DFT results

r2SCAN meta-GGA predicts that a Ga atom (bonded to 4 O; 3.54 Å from the defect) at an O vacancy holding two H (charge +2; as one H on metal and a hydroxyl; the missing O was bonded to 2 Ga and 1 Zn; nearest metals Ga at 1.8 Å, Ga at 1.9 Å, Zn at 2.5 Å, Zn at 3.9 Å and Ga at 3.9 Å) in amorphous InGaZnO4 (remark: such values missed their lab check; a learned potential made the glass) has a quadrupole coupling C_Q of ⁷¹Ga of -8.6 MHz and a field-gradient asymmetry η of 0.41.